C$_4$Nb$_3$Zr [Pmmm] by GGA-PBEsol -> formation energy -0.72 eV per atom
InBPSb [P3m1] by PET-OMAD-S (machine-learned potential) -> formation energy 0.13 eV per atom
LuRbTe$_2$ [R$\bar{3}$m] by r2SCAN meta-GGA (remark: doubtful: it includes the strain energy of another functional's geometry) -> formation energy -1.57 eV per atom
CO2 [I-42d] by RPBE -> formation energy -0.79 eV per atom
CdIn$_2$ [Fm$\bar{3}$m] by GGA-PBEsol -> formation energy 0.06 eV per atom
C$_2$SiW [R3m] by PET-OMAD-S (machine-learned potential) -> formation energy 0.28 eV per atom
AlBTi$_2$ [P6$_3$/mmc] by MACE-MPA-0 (machine-learned potential) -> formation energy -0.39 eV per atom
AgMgPdSn [F$\bar{4}$3m] by DFT-LDA -> formation energy -0.43 eV per atom
C$_3$HfZr$_2$ [I4/mmm] by r2SCAN meta-GGA -> formation energy -1.09 eV per atom
BPS$_4$ [I$\bar{4}$] by GGA-PBEsol -> formation energy -0.33 eV per atom
AlIn$_2$P$_2$Sb [I$\bar{4}$m2] by PET-MAD-S 1.6 (machine-learned potential) -> formation energy -0.37 eV per atom
A15 CoV$_3$ by r2SCAN meta-GGA -> formation energy -0.17 eV per atom
YScN2 [P-4m2] by PET-OMat-S+D3(BJ) (machine-learned potential) -> formation energy -1.67 eV per atom
LiSbTe$_2$ [R$\bar{3}$m] by rSCAN -> formation energy -0.50 eV per atom
Al$_4$N$_3$P [R3m] by r2SCAN meta-GGA -> formation energy -1.16 eV per atom
CHfTiW [P$\bar{6}$m2] by optB86b-vdW (remark: doubtful: it includes the strain energy of another functional's geometry) -> formation energy -0.23 eV per atom